DFT results

We ran PBEsol on a neutral N vacancy (next to 3 Al and 1 Ga) in GaAl2N2As (space group P1) (24-atom cell, from the pure elements) and found that its E_form is 3.75 eV.
We ran HSE06 on a neutral Se vacancy (site 2 of 4) in Ta2NbMoSe8 (space group P-6m2) (36-atom cell, from the pure elements) (remark: doubtful: it includes the strain energy of another functional's geometry) and found that its E_form is 2.40 eV.
We ran PBEsol on the Vac(Zr)^0 defect in ZrTi2VN4 (space group F222, no. 22) (pure-element reservoirs, 32-atom supercell) and found that its E_form is 3.46 eV.
We ran PBEsol on the V(Ag)^0 defect (site 1 of 2) in Ag2MnAlS4 (space group I-4, no. 82) (pure-element reservoirs, 32-atom supercell) and found that its E_form is 0.84 eV.
When the V(In)^0 defect (next to 1 P and 3 Sb) in In2Al2PSb3 (space group Pm, no. 6) (pure-element reservoirs, 32-atom supercell) is calculated with PET-OMat-S (machine-learned potential), the E_form is 1.46 eV.
We ran HSE06 on the N(i)^0 defect in Au2AgTe4 (space group C2/c, no. 15) (pure-element reservoirs, 28-atom supercell) (remark: doubtful: it includes the strain energy of another functional's geometry) and found that its E_form is 2.43 eV.
When the V(O)^0 defect (next to 2 Cd and 4 Mg) in MgCdO2 (space group Pmmn, no. 59) (pure-element reservoirs, 32-atom supercell) is calculated with HSE06, the E_form is 4.39 eV.
We ran HSE06 on the V(O)^0 defect (site 1 of 2) in LiFeTi2O6 (space group R3, no. 146) (pure-element reservoirs, 40-atom supercell) (remark: not the ground state; doubtful: it includes the strain energy of another functional's geometry) and found that its E_form is 3.99 eV.
We ran mBEEF on a neutral native vanadium interstitial in Ta4V2C3 (space group P3m1, no. 156) (pure-element reservoirs, 36-atom supercell) (remark: doubtful: it includes the strain energy of another functional's geometry) and found that its E_form is 4.74 eV.
When a neutral Cr-on-Nb antisite in Nb2Cr3Si (space group R-3m) (24-atom cell, from the pure elements) is calculated with LAK (remark: doubtful: it includes the strain energy of another functional's geometry), the E_form is 1.36 eV.
When a neutral Ga vacancy (site 1 of 7) in Ga7P3AsSb3 (space group Cm) (42-atom cell, from the pure elements) is calculated with N12 (remark: doubtful: it includes the strain energy of another functional's geometry), the E_form is 1.71 eV.
When the Ti(i)^0 defect in cubic spinel CdIn2O4 (pure-element reservoirs, 28-atom supercell) is calculated with HSE06 (remark: doubtful: it includes the strain energy of another functional's geometry), the E_form is 1.72 eV.
We ran MS1 on the V(Cd)^0 defect (site 1 of 3) in Mg2Cd3Se2Te3 (space group Imm2, no. 44) (pure-element reservoirs, 30-atom supercell) (remark: doubtful: it includes the strain energy of another functional's geometry) and found that its E_form is 3.19 eV.
We ran r2SCAN on a neutral Ga-on-In antisite in In3Ga3WO12 (space group R3) (38-atom cell, from the pure elements) and found that its E_form is -0.14 eV.
We ran HSE06 on a neutral Ag vacancy in Ba6AgN (space group R-3) (32-atom cell, from the pure elements) (remark: doubtful: it includes the strain energy of another functional's geometry) and found that its E_form is 0.32 eV.
We ran r2SCAN+D3(BJ)-ATM on the V(Cs)^0 defect in Cs2MoBr6 (space group Fm-3m, no. 225) (pure-element reservoirs, 36-atom supercell) (remark: doubtful: it includes the strain energy of another functional's geometry) and found that its E_form is 4.65 eV.